Calculated properties

Within GGA-PBEsol, LiInO2 (R-3m) is found to have a unit cell dimension a of 3.176 Å, a c lattice constant of 14.96 Å, a crystallographic density Dx of 5.865 g/cm³ and an average nearest-neighbour interatomic distance of 2.206 Å. Within r²SCAN, AuCu3Sn4 (Pmma) is found to have a unit cell dimension a of 5.234 Å, a cell parameter along the b axis of 4.175 Å, a c lattice constant of 14.53 Å, a crystallographic density Dx of 9.020 g/cm³, an average nearest-neighbour interatomic distance of 2.655 Å and a d_min(Au–first shell) of 2.617 Å.